Simulation summary

Crystal, System, Method, Remark, Result
"Ge(111), with one H on each top Ge atom", "etch step (*Ge)3GeBr + HCl(g) → (*Ge)2GeBrCl + *GeH (HCl breaking the Ge-Ge back bond), 1.25 nm² cell", rev-vdW-DF2//r2SCAN+rVV10, r2SCAN+rVV10 missed its lab check on barriers, activation energy from the adsorbed state 1.94 eV; TS energy relative to separated reactants 1.72 eV; reverse barrier 1.15 eV
(0001) LaF₃, "ligand transfer F* + SiI4 → I* + SiFI3, which hands I to a top La atom (originally bonded to 9 F), lateral cell area of 1.33 nm²", rev-vdW-DF2//r2SCAN+rVV10, r2SCAN+rVV10 missed its lab check on barriers; other bonds change too, activation energy from the adsorbed state 0.53 eV; TS energy relative to separated reactants -0.09 eV; reverse barrier from the adsorbed products 1.14 eV; overall barrier including desorption (largest rise from any state to a later one) 0.67 eV
clean AlN(10-10), "reaction N2H4(g) → NH2* + NH2* (dissociative adsorption; NH2 goes to the Al atom and NH2 to the N atom) at two bonded surface atoms (bare Al and bare N), 1.23 nm² cell", RPBE//r2SCAN+rVV10, r2SCAN+rVV10 missed its lab check on barriers; a lower path may exist; a spin crossing wasn't calculated; one fragment hasn't reached its own site, activation energy from the adsorbed state 1.13 eV; transition state energy with respect to the isolated reactants -0.66 eV
"wurtzite ZnO(10-10), hydroxylated with 3.0 nm⁻² terminal OH, 3.0 nm⁻² bridging OH and 3.0 nm⁻² H₂O", "reaction O-H* + InMe3 → O-InMe2* + CH4 (first ligand exchange), 1.34 nm² slab cell", rev-vdW-DF2//r2SCAN+rVV10, r2SCAN+rVV10 missed its lab check on barriers; other bonds change too, activation energy from the adsorbed state 0.56 eV; overall energy barrier including desorption (largest rise from any state to a later one) 0.56 eV
amorphous Al₂O₃ surface with 7.2 fluorine atoms per square nanometer, "etch step HF(g) → F (on 1 Al) + H (on 1 O), with the surface's O-Al and O-Al parted (HF splitting its H-F bond, starting over Al and O), periodic slab with a lateral area of 1.11 nm²", HSE06-D3(BJ)//r2SCAN+rVV10, "not checked against measurements; one patch of a glass that a learned potential made; the surface is metastable, as it has a lower form", activation energy from the adsorbed state 0.44 eV; barrier height relative to the separated reactants -0.46 eV; reverse barrier 0.82 eV
α-cristobalite SiO2(101) with 4.9 single silanols per nm², "reaction O-H* + V(NMe2)4 → O-V(NMe2)3* + HNMe2 (first ligand exchange), 1.63 nm² cell", HSE06-D3(BJ)//r2SCAN+rVV10, r2SCAN+rVV10 missed its lab check on barriers; a lower path may exist, activation energy from the adsorbed state 0.11 eV; transition state energy with respect to the isolated reactants -0.88 eV; reverse barrier from the adsorbed products 0.32 eV; overall energy barrier including desorption (largest rise from any state to a later one) 0.11 eV
hydroxylated rutile SnO₂(110) with 4.7 on-top OH and 4.7 bridging OH per square nanometre, "reaction O-H* + SiH3(NiPr2) → O-SiH3* + HNiPr2 (first ligand exchange), 1.29 nm² slab cell", RPBE//r2SCAN+rVV10, r2SCAN+rVV10 missed its lab check on barriers; a higher saddle may lie on the way; a lower path may exist; other bonds change too; sensitive to the slab's thickness, "reaction barrier, largest energy increase from a minimum to a saddle 0.31 eV; transition state energy with respect to the isolated reactants 0.75 eV; overall energy barrier including desorption (largest rise from any state to a later one) 0.77 eV"
clean InN(11-20) surface, "reaction GeH4(g) → GeH3* + H* (dissociative adsorption; GeH3 goes to the N atom and H to the In atom) at two bonded surface atoms (bare In and bare N), 1.40 nm² slab cell", rev-vdW-DF2//r2SCAN+rVV10, r2SCAN+rVV10 missed its lab check on barriers, activation energy from the adsorbed state 0.65 eV; transition state energy with respect to the isolated reactants 0.26 eV; reverse barrier 1.58 eV; max(Ej − Ei) over all states i and later states j of the reaction path 0.65 eV
hydroxylated anatase TiO₂(001) with 4.7 terminal OH/nm², "reaction O-H* + Ti(OMe)4 → O-Ti(OMe)3* + MeOH (first ligand exchange), 1.28 nm² slab cell", RPBE//r2SCAN+rVV10, r2SCAN+rVV10 missed its lab check on barriers; a higher saddle may lie on the way, activation energy from the adsorbed state 0.37 eV; transition state energy with respect to the isolated reactants 0.81 eV; reverse barrier from the adsorbed products 0.02 eV; overall energy barrier including desorption (largest rise from any state to a later one) 0.81 eV
(2×1)-reconstructed Si₀.₅Ge₀.₅(100) surface with each dimer atom terminated by one chlorine atom, "etch step (*Ge)GeCl3 + *Si-Cl → *Ge-*Si + GeCl4(g), where the two that stay were already bonded before the step (GeCl4 leaving, with a neighbour's Cl; once the site has reacted with 2 HCl), Ge center with initial d(Ge–Cl) = 2.15, 2.15, 2.16 Å and d(Ge–Ge) = 2.49 Å, breaking the 2.49 Å bond, cell area 1.22 nm²", HSE06-D3(BJ)//r2SCAN+rVV10, r2SCAN+rVV10 missed its lab check on barriers; includes the strain of a crowded layer; its electronic state is in doubt; one random arrangement of the alloy, Ea 1.73 eV
"H-passivated GaN(000-1), except at the reaction site", "reaction C2H5* + H* → C2H6(g) (recombinative desorption) at two neighbouring top atoms (N-C2H5 and N-H), 0.75 ML H coverage, 1.05 nm² surface cell", RPBE//r2SCAN+rVV10, r2SCAN+rVV10 missed its lab check on barriers; a spin crossing wasn't calculated; its electronic state is in doubt, Ea 3.51 eV; reverse barrier from the adsorbed products 0.33 eV
hydroxylated β-Ga₂O₃(010) with 5.8 terminal and 5.8 bridging OH per nm², "etch step *Ga + *OH + HBr(g) → *Ga-Br + H2O(g) (HBr turning OH into H2O), periodic slab with a lateral area of 1.37 nm²", HSE06-D3(BJ)//r2SCAN+rVV10, not checked against measurements; a barrierless path may exist; a higher saddle may lie on the way; the saddle covers only a later part of the step, activation energy barrier with the start of the path taken as zero 0.24 eV; barrier height relative to the separated reactants -0.91 eV
"Si(100)-(2×1), with one F on each dimer atom", "etch step CF3(g) → CF3 (on the site's neighbour Si), with none of the surface's bonds parted (the first reaction of CF3• near the Si-Si back bond of (*Si)2(*SiF)SiF), 1.18 nm² cell", r2SCAN+rVV10, this method missed its lab check on barriers; another bond may react more easily; semilocal DFT tends to lower or remove radicals' barriers, activation energy from the adsorbed state 0.34 eV; barrier height relative to the separated reactants 0.04 eV; reverse barrier 0.31 eV; overall forward barrier (maximum energy rise between any two states in reaction order) 0.34 eV
"hydroxylated (001) surface of monoclinic HfO₂, bearing 7.6 bridging OH groups per square nanometre", "reaction O-H* + Ta(NtBu)(NEt2)3 → O-Ta(NtBu)(NEt2)2* + HNEt2 (first ligand exchange), 1.06 nm² slab cell", HSE06-D3(BJ)//r2SCAN+rVV10, r2SCAN+rVV10 missed its lab check on barriers; a lower path may exist; crowded by its periodic images, activation energy from the adsorbed state 0.52 eV; transition state energy with respect to the isolated reactants -1.38 eV; reverse barrier from the adsorbed products 0.66 eV
(110) CuCl, "ligand transfer Cl* + Zn(CH3)2 → CH3* + ZnCl(CH3), which hands CH3 to a top Cu atom (originally bonded to 3 Cl), lateral cell area of 1.60 nm²", rev-vdW-DF2//r2SCAN+rVV10, "r2SCAN+rVV10 missed its lab check on barriers; a lower path may exist; the whole slab distorted, so it may not be the real surface", activation energy from the adsorbed state 0.69 eV; TS energy relative to separated reactants 0.22 eV; reverse barrier from the adsorbed products 0.53 eV
non-crystalline Si₃N₄ with surface concentrations [NH₂] = 4.3 nm⁻² and [NH] = 4.3 nm⁻², "etch step (*N)2SiF2 + HF(g) → (*N)SiF3 + *NH (HF breaking the Si-N back bond; once the site has reacted with 1 HF), at the Si atom initially bonded to two F (1.59, 1.61 Å) and two N (1.73, 1.75 Å), 1.73 Å bond cleaved, 1.16 nm² surface cell", HSE06-D3(BJ)//r2SCAN+rVV10, "r2SCAN+rVV10 missed its lab check on barriers; a proton is already shared or passed in the adsorbed state; its edge-sharing tetrahedra may be unusually reactive; one patch of a glass that a learned potential made; one site of one small amorphous model; the surface is metastable, as it has a lower form", activation energy from the adsorbed state 1.57 eV
porous organosilicate glass (SiCOH) with two methyl groups to three Si (modelled as Si27C18O45H54), "reaction Si-O + H2S → Si-SH + H-O of one molecule with one Si-O bond, at the bond with the lowest transition state found", PBE0-D3(BJ) on r2SCAN+rVV10 geometries, "barely checked against measurements; the glass is a bond-switching model; probably about 0.2 eV too low, to judge by coupled cluster on molecules", energy barrier relative to the most stable pre-reaction complex at the bond 1.81 eV
HfSiO₄ with an amorphous structure, "reaction Si-O + H2S → Si-SH + H-O of one molecule with one Si-O bond, for the bond that gave the lowest TS in the search", r2SCAN+rVV10, "barely checked against measurements; a learned potential made the glass; probably about 0.2 eV too low, to judge by coupled cluster on molecules; the search is unsure in glasses with a metal; the molecule may have easier ways to react; the attacked bond doesn't fully break; a higher saddle may lie on the way; includes the molecule's move from another atom, where it may react more easily", energy barrier relative to the most stable pre-reaction complex at the bond 0.58 eV
Y₂O₃ with an amorphous structure, "reaction Y-O + NH3 → Y-NH2 + H-O of one molecule with one Y-O bond, one bond chosen for a low-lying TS, d(Y–O) = 2.19 Å, ∠Y–O–Y = 113° and 124° from this bond, 6 O on the attacked Y, 3 Y on the leaving O", rev-vdW-DF2 on r2SCAN+rVV10 geometries, "barely checked against measurements; a learned potential made the glass; other bonds change too; probably about 0.2 eV too low, to judge by coupled cluster on molecules; the search is unsure in glasses with a metal; the attacked bond doesn't fully break", energy barrier relative to the most stable pre-reaction complex at the bond 0.27 eV
"hydroxylated bixbyite In2O3(111), with 3.4 bridging OH per nm²", "reaction O-H* + InBr3 → O-InBr2* + HBr (first ligand exchange), 1.78 nm² cell", rev-vdW-DF2//r2SCAN+rVV10, r2SCAN+rVV10 missed its lab check on barriers; the saddle may be that of another motion, activation energy from the adsorbed state 1.71 eV; transition state energy with respect to the isolated reactants -0.40 eV; barrier for the back reaction out of an intermediate 0.30 eV; overall energy barrier including desorption (largest rise from any state to a later one) 1.95 eV
TeO₂ with an amorphous structure, "reaction Te-O + H2O → Te-OH + H-O of one molecule with one Te-O bond, single 2.13 Å bond picked for low TS energy, attacked Te 4-fold coordinated by O, leaving O 2-fold coordinated by Te, bond angle at that O 112°", rev-vdW-DF2 on r2SCAN+rVV10 geometries, "barely checked against measurements; a learned potential made the glass; other bonds change too; probably about 0.2 eV too low, to judge by coupled cluster on molecules; includes the molecule's move from another atom, where it may react more easily; a higher saddle may lie on the way", energy barrier relative to the most stable pre-reaction complex at the bond 0.46 eV
otherwise H-covered Ge(001) with a (2×1) reconstruction, "reaction H2O(g) → OH* + H* (dissociative adsorption; OH goes to the Sn atom and H to the Ge atom) at the two atoms of one dimer (bare Ge and bare Sn), 2.56 nm² slab cell", HSE06-D3(BJ)//r2SCAN+rVV10 with a ωB97M-V cluster correction, r2SCAN+rVV10 missed its lab check on barriers, activation energy from the adsorbed state 1.21 eV; transition state energy with respect to the isolated reactants 0.57 eV; reverse barrier 1.64 eV
(110) MgF₂, "ligand transfer F* + AlCl(CH3)2 → Cl* + AlF(CH3)2, which hands Cl to a top Mg atom (originally bonded to 5 F), lateral cell area of 1.58 nm²", HSE06-D3(BJ)//r2SCAN+rVV10, r2SCAN+rVV10 missed its lab check on barriers; no saddle was found; the ligand ends on another atom, activation energy from the adsorbed state 2.07 eV
"amorphous Si2N2O with 1.7 NH2, 3.4 OH and 3.4 NH per nm²", "etch step (*N)(*O)2Si(NH2) + HF(g) + NH3(g) → (*N)(*O)SiF(NH2) + *OH + NH3(g) (HF breaking the Si-O back bond, with NH3 as the proton's relay), at the Si that starts bonded to O at 1.63, O at 1.64, N at 1.71 and N at 1.72 Å, whose 1.63 Å bond breaks, 1.18 nm² cell", r2SCAN+rVV10, "this method missed its lab check on barriers; a higher saddle may lie on the way; a proton is already shared or passed in the adsorbed state; its edge-sharing tetrahedra may be unusually reactive; one patch of a glass that a learned potential made; one site of one small amorphous model; other bonds change too; the saddle covers only a later part of the step; the surface is metastable, as it has a lower form", activation energy from the adsorbed state 1.09 eV